DFT results

## (112̄0)-oriented Ga₃B₂P₃Sb₂ surface (R3m), 3.8 Å film
vdW-DF2 results
conduction band minimum below the vacuum level: 4.23 eV

## Mg₂SnGeN₄ (Pc)
PET-OMAD-S (machine-learned potential) results
bulk modulus: 138 GPa

## BaRu₂O₆ (P3̄1m)
mTASK results
remark: doubtful: the average over energy may be far from the value at the Fermi level itself, and can even change the other way
DOS within ~0.4 eV of EF: 0.533 states/eV per atom

## LiCaAs, (001) film, about 8 Å thick
SOGGA results
conduction band minimum below the vacuum level: 1.89 eV

## Nb₅Te (C2/m), point defect I_Te, 1 in 4
HSE results
DOS within ~0.4 eV of EF: 0.533 states/eV per atom

## cobalt chromate (C2/c), vanadium substituting for Cr, 1 in 6
r²SCAN results
remark: doubtful: the cells may be in different spin or electronic states, so their differences needn't come from the stated change
substitutional energy: -1.12 eV

## Ta₃W₂Al₆ (Cmmm)
r²SCAN results
crystal density: 10.21 g/cm³
avg. NN distance rNN: 2.631 Å
a: 4.435 Å
lattice parameter b: 28.42 Å
c-axis lattice parameter: 2.768 Å
mean separation ⟨d⟩ between tantalum and its 13 closest neighbors: 2.885 Å

## Ca₂Pd₃Zn (R3̄m), neutral point defect Pd_Zn, 24-atom cell, from the pure elements
SevenNet-l3i5 (machine-learned potential) results
formation energy: 0.06 eV

## Zr₅Ga₂Sb (Fmmm), neutral point defect Ga_Zr (11-fold site), 32-atom cell, from the pure elements
HSE results
remark: doubtful: it includes the strain energy of another functional's geometry
formation energy: 1.02 eV

## (112̄0)-oriented Fe₂Co₃Ni₂ surface (R3m), 6.2 Å film
optPBE-vdW results
net magnetic moment μ: 1.72 μ_B/atom

## SrFeB (P4/nmm)
optB88-vdW results
net magnetic moment μ: 0.25 μ_B/atom

## (101)-oriented ScNiAlN surface (P4/nmm), 9.4 Å film
HSE results
E_vac − EF: 3.73 eV

## (100)-oriented Ga₅As₂Sb₃ surface (I4̄m2), 8.4 Å film
GAM results
conduction band minimum below the vacuum level: 3.89 eV

## Sc₂Pd₃Al (P3̄m1), neutral point defect V_Pd (next to 1 Al, 6 Pd and 7 Sc), 48-atom cell
GGA-PBEsol results
DOS within ~0.4 eV of EF: 0.585 states/eV per atom

## rock-salt zinc oxide, point defect N_O, 25% N
r²SCAN results
remark: doubtful: the moment doesn't fit the electron count, so bands are partly filled on this k-mesh
computed largest Eg near the Fermi energy: 0.843 eV
computed HOMO-LUMO gap: 0.000 eV
measured: undoped ZnO (adamantine, P63mc): band gap = 3.3 eV (300 K)

## V₃Ru₅ (Pbam)
GGA-PBEsol results
ΔEf: -0.22 eV/atom

## YScAs₂O₈ (I4̄m2)
DFT-LDA results
computed largest Eg near the Fermi energy: 3.875 eV
computed HOMO-LUMO gap: 3.875 eV

## (010)-oriented beta-UCdO₄ surface, 3.5 Å film
HSE results
computed band gap: 3.81 eV

## (100)-oriented RbCaSb surface (P4/nmm), 13.3 Å film
vdW-DF3-opt2 results
conduction band minimum below the vacuum level: 2.86 eV

## HgZn₂S₃, thin film exposing the (112̄0) face, about 8 Å thick (on the ordered crystal's own axes), with Te for the outermost S
r²SCAN results
computed band gap: 2.02 eV

## (110)-oriented cadmium fluoride surface (P4₂/mnm), 10.8 Å film
GGA-PBEsol results
VBM depth below vacuum: 7.91 eV
measured: CdF2 (Fm-3m): ionisation energy = 11.7 eV (photoemission threshold, UPS)

## Pt₂AuZn₃ (P4/mmm)
HSE results
computed band gap: 0.00 eV

## SrZnO2 (Pnma), (100) surface, 8.7 Å film
r²SCAN results
remark: doubtful: the cells may differ in a second way, such as a distortion that only some of them made, so their differences needn't come from the stated change
surface energy per unit area: 1.18 J/m^2

## NiPd3Pt4Sn4 (Cm)
PET-OMat-S (machine-learned potential) results
ΔEf: -0.41 eV/atom

## copper cadmium germanium sulfide (I4̄2m), point defect Si_Ge, 1 in 4
HSE results
remark: doubtful: it includes the strain energy of another functional's geometry
substitutional energy: -0.94 eV

## MgZnS2 (P3m1), (11-20) surface, 5.8 Å film
HSE results
avg. NN distance rNN: 2.317 Å
distance between the top and bottom atomic planes of the slab: 4.194 Å
separation of the closest pair of atoms: 2.249 Å

## InGa₇P₇As (Cm), neutral point defect Asᵢ, 32-atom cell, from the pure elements
HSE results
formation energy: 4.13 eV

## Ti₃TaC₂N₂ (R3̄m), point defect Zr_Ta, 1 in 4
GGA-PBEsol results
substitutional energy: -0.01 eV

## YAuBi₂ (P4/mmm), neutral point defect Au_Y, 32-atom cell, from the pure elements
r²SCAN+SOC results
formation energy: 2.83 eV

## Sr₄BiSbO (Cmcm)
r²SCAN results
mh* (harmonic average over directions): 0.278 m_0
energy relative to the composition-weighted average of Sr₄Bi₂O and Sr₄Sb₂O in their I4/mmm forms: 0.462 meV atom⁻¹

## La₆Ir₂CoAu (R3), point defect Ag_Ir (next to 1 Au and 6 La), 1 in 6
r²SCAN+SOC results
remark: doubtful: it includes the strain energy of another functional's geometry
substitutional energy: 1.38 eV

## (010)-oriented IrSbS surface (Pca2₁), 18.1 Å film
SevenNet-l3i5 (machine-learned potential) results
surface energy per unit area: 0.82 J/m^2